Within r2SCAN+rVV10, Rb3LiCl4 (R-3c) is found to have a net spin moment of 0.00 Bohr magnetons per atom. NiCu2ZnGa (I4mm) was studied in DFT-r2SCAN, where its net spin moment equals 0.00 Bohr magnetons per atom. Within DFT-r2SCAN, Cu₂In₃Sn (P4̄m2) is found to have a net spin moment of 0.00 Bohr magnetons per atom. Hg₃Zn₃Se₂S₄ (P4̄m2) was studied in DFT-r2SCAN, where its net spin moment equals 0.00 Bohr magnetons per atom. Cu₂SiO₃ (Cmcm) was studied in DFT-HSE06, where its net spin moment equals 0.00 Bohr magnetons per atom. Within DFT-r2SCAN, W5Mo4Re3C12 (P4/mmm) is found to have a net spin moment of 0.00 Bohr magnetons per atom. Within DFT-r2SCAN, Ca₃Fe₂O₇ (Cmc2₁) (remark: the magnetic order is undecided) is found to have a net spin moment of 0.00 Bohr magnetons per atom. Within r2SCAN+rVV10, HgGa₂Si₆Se₂ (R3̄m) is found to have a net spin moment of 0.00 Bohr magnetons per atom. Within DFT-r2SCAN, Ni₂Ga₃ (P3̄m1) is found to have a net spin moment of 0.00 Bohr magnetons per atom. PbHfV₂O₈ (P1̄) was studied in DFT-r2SCAN, where its net spin moment equals 0.00 Bohr magnetons per atom. Cs2TiCl6 (Fm-3m) was studied in r2SCAN+rVV10, where its net spin moment equals 0.00 Bohr magnetons per atom. Within DFT-r2SCAN, Ga₄BiSb₃ (Pmn2₁) is found to have a net spin moment of 0.00 Bohr magnetons per atom.